Computed values

Task: estimate the RPBE//rev-vdW-DF2 result for SiI4* on Si-terminated tetragonal MoSi2(112) precovered with 7.3 Si*/nm² (in-plane cell area 1.24 nm²) (remark: the same calculation in rev-vdW-DF2 missed its lab check on clean surfaces; an adsorbate has partly split; an adsorbed state may be short-lived; the search may have missed a lower arrangement of the layer; it binds differently on the clean surface).
Answer: change in adsorption energy relative to the clean surface (positive = weaker binding) 1.13 eV

Task: estimate the DD-PBE0 on HSE06 geometries result for Al on Si's site next to F on O's site in α-quartz SiO2 (P3221) (charge -1, spin 1/2, about C1 symmetry, nucleus: Al with 3 O at 1.71 to 1.73 Å and 1 F at 1.76 Å, part of the defect, 2.97 Å from the atom with the most spin) (remark: this charge is never the stable one; the isotropic part lacks core polarization).
Answer: isotropic hyperfine parameter a for ²⁷Al 3.35 MHz and b(²⁷Al) = (A_∥ − A_iso)/2 2.43 MHz